Calculated properties

PET-OMat-S (machine-learned potential) run on orthorhombic In₃AlP₂As₂ (space group Pmm2), Pmm2 order finished: volume = 26.3 Å³/atom
RPBE run on orthorhombic WTi₃O₈ (space group Cmmm) finished: volume = 11.1 Å³/atom
LDA run on hexagonal Al₂NP (space group P-6m2) finished: volume = 15.7 Å³/atom
PBE run on tetragonal HfTi₂N₂O (space group I4mm) finished: volume = 10.6 Å³/atom